Computed values

B2GP-PLYP-D3(BJ)//ωB97X-D3(BJ) gives the gas-phase dissociative ionization e⁻ + MnMe(CO)3 → Mn(CO)3 + CH3⁺ + 2 e⁻ (remark: not checked against measurements; a ground state's spin is unsure; spin-contaminated) a thermochemical threshold at 0 K of 12.77 eV.
B2GP-PLYP-D3(BJ)//ωB97X-D3(BJ) gives dissociative electron capture by gaseous Al(SiH$_3$)Cl to give Al(SiH$_3$) + Cl⁻ (remark: not checked against measurements) a thermochemical threshold at 0 K of 0.29 eV.
ωB97M-V//ωB97X-D3(BJ) predicts that the gas-phase reaction e + GeF(OH)$_2$ → Ge(OH)$_2$ + F⁺ + 2e (remark: not checked against measurements) has a thermochemical threshold at 0 K of 20.47 eV.
B2GP-PLYP-D3(BJ)//ωB97X-D3(BJ) predicts that the gas-phase dissociative electron attachment e⁻ + C3F3 → CF2C + CF⁻ (parent molecule: trifluoropropargyl radical) (remark: not checked against measurements) has a thermochemical threshold at 0 K of 4.89 eV.